Calculated properties

With r2SCAN molecular dynamics, we obtain for the recoil ejection of SiH from the surface of H-terminated Si(110) (one H per surface Si atom) (kick 25° from the outward normal at a random open azimuth to the group SiH as a whole, which has 3 Si-Si bonds to the surface and whose Si lies 1.22 Å below the highest atom, 1.25 nm² cell at 0 K, one trajectory after a recoil of 11.61 eV) a maximum pull-back force F_max(SiH) of 3.56 eV/Å, a SiH displacement along the outward normal at peak force of 1.38 Å, an ejection angle from the surface normal as the SiH clears the surface of 49 deg, an E_trans,∥(SiH) on clearing the surface of 1.13 eV, an internal (rotational + vibrational) kinetic energy of the ejected SiH as it comes clear of 0.17 eV and a total kinetic energy of the slab atoms at the moment the SiH comes clear of 1.80 eV.